Simulation summary

zinc telluride, gap: HSE06, wavelength: 589, thickness: 500 by PBE with spin-orbit coupling, by independent particles and with the shift to HSE06's gap -> electronic permittivity by independent particles with spin-orbit coupling 7.79
TlSe-type thallium indium disulfide, gap: HSE06, wavelength: 589, thickness: 500 by PBE with spin-orbit coupling, by independent particles and with the shift to HSE06's gap -> electronic permittivity by independent particles with spin-orbit coupling 7.72
PbLiBr<sub>3</sub> (space group Pnma), gap: HSE06, wavelength: 589, thickness: 500 by PBE with spin-orbit coupling, by independent particles and with the shift to HSE06's gap -> electronic permittivity by independent particles with spin-orbit coupling 5.30